Calculated properties

r2SCAN run on platinum indium antimonide Pt2InSb (Pbcm) finished: Pt–Sb nearest-neighbor distance = 2.71 Å, Pt–In nearest-neighbor distance = 2.76 Å
r²SCAN+rVV10 run on PuTeBr (Cmcm) finished: Pu–Br nearest-neighbor distance = 2.87 Å, Pu–Te nearest-neighbor distance = 3.15 Å
r²SCAN+rVV10 run on potassium actinium selenide KAc5Se8 (I-4) finished: Ac–Se nearest-neighbor distance = 3.12 Å, K–Se nearest-neighbor distance = 3.23 Å
r2SCAN run on CmPo2O5Br (I4/mmm) finished: Po–O nearest-neighbor distance = 2.00 Å, closest curium–oxygen separation = 2.61 Å, Po–Br nearest-neighbor distance = 3.46 Å